Calculated properties

According to r²SCAN, PdSeS (space group #198) has an electronic density of states near the Fermi level (within about 0.4 eV) of 0.577 states/eV per atom. At the HSE06 level, Al(Ti)[0] in TiCrAl6 (space group #123) (calculated in a cell of 32 atoms) shows an electronic density of states near the Fermi level (within about 0.4 eV) of 0.288 states/eV per atom, a degree of spin polarisation around E_F of -14.16 %, a total spin magnetic moment of the cell of 9.563 μ_B and a max. atomic spin moment m_s of 3.157 μ_B. According to r²SCAN, Mg(Ta) in TaB2 (space group #164) (1 out of 18) has an electronic density of states near the Fermi level (within about 0.4 eV) of 0.288 states/eV per atom. At the r²SCAN level, V(Ba)[0] in Ba2Sr3InGa5 (space group #187) (calculated in a cell of 33 atoms) shows an electronic density of states near the Fermi level (within about 0.4 eV) of 0.620 states/eV per atom. At the PBEsol level, Sb(Sn) (site 2 of 3) in MgLa2Sn8 (space group #65) (1 out of 24) shows an electronic density of states near the Fermi level (within about 0.4 eV) of 0.543 states/eV per atom. According to BEEF-vdW, Cd substituting for Cu in La8CoCu2 (space group C2/m) (1 in 6) has an electronic density of states near the Fermi level (within about 0.4 eV) of 1.316 states/eV per atom. At the PBEsol+SOC level, V(Si)[0] in NpNi2Si2 (space group #139) (calculated in a cell of 40 atoms) (remark: doubtful: the run may have ended in a false, metastable or unconverged electronic or spin state) shows an electronic density of states near the Fermi level (within about 0.4 eV) of 1.555 states/eV per atom, a total spin magnetic moment of the cell of 24.06 μ_B, a max. atomic spin moment m_s of 2.883 μ_B and a magnitude of the largest atomic orbital magnetic moment of 2.956 μ_B. At the rVV10 level, HfZrAsP (space group #187) shows an electronic density of states near the Fermi level (within about 0.4 eV) of 0.288 states/eV per atom.